Simulation summary

According to DFT-r2SCAN, the (012) surface of Mg4ZrTi5O16 [P1] has a γ<sub>surf</sub> of 1.2 J/m2.

According to DFT-r2SCAN, a (112)-oriented LaRuSi<sub>3</sub> surface [No. 107] has a γ<sub>surf</sub> of 1.4 J/m2.

According to DFT-r2SCAN, a (01-12)-oriented Hf<sub>3</sub>O surface [No. 167] has a γ<sub>surf</sub> of 2.2 J/m2.

At the r2SCAN+rVV10 level, a (12-32)-oriented Cl<sub>4</sub>Cs<sub>6</sub>O surface [No. 167] shows a γ<sub>surf</sub> of 0.3 J/m2.

At the DFT-r2SCAN level, a (001)-oriented Pd<sub>6</sub>YZr surface [No. 123] shows a γ<sub>surf</sub> of 1.6 J/m2.

At the DFT-r2SCAN level, a (114)-oriented As<sub>2</sub>In<sub>3</sub>LiS<sub>2</sub> surface [No. 115] shows a γ<sub>surf</sub> of 0.5 J/m2.

At the DFT-r2SCAN level, the (201) surface of CaLa8Sc7O24 [P-1] shows a γ<sub>surf</sub> of 1.1 J/m2.

At the DFT-r2SCAN level, a (21-30)-oriented Ag<sub>5</sub>Ba surface [No. 191] shows a γ<sub>surf</sub> of 0.8 J/m2.